Calculated properties

With r²SCAN on r²SCAN+rVV10 geometries, we obtain for one H2 molecule in La2Si2O7 (amorphous) (at one cell's bottleneck, in a ring of 2 La, 3 Si and 5 O atoms, centred 1.76 Å from the nearest atom of the undisturbed glass, closest contact H to O 1.96 Å) (remark: not checked against measurements; a learned potential made the glass; a structure isn't fully relaxed; the top is approximate, as no saddle converged) a bottleneck energy of the easiest permeation path through the glass, relative to the permeant in vacuum of 1.08 eV and a percolation barrier for diffusion through the glass, measured from the deepest site of 0.88 eV.
With rev-vdW-DF2 on r²SCAN+rVV10 geometries, we obtain for one NO molecule in amorphous As2Se3 (at one cell's bottleneck, centred 2.4 Å from the nearest atom of the undisturbed glass, closest contact N to Se 2.61 Å) (remark: not checked against measurements; a learned potential made the glass; the search can miss sites where the gas takes an electron or reacts) a bottleneck energy of the easiest permeation path through the glass, relative to the permeant in vacuum of 0.39 eV and a percolation barrier for diffusion through the glass, measured from the deepest site of 0.83 eV.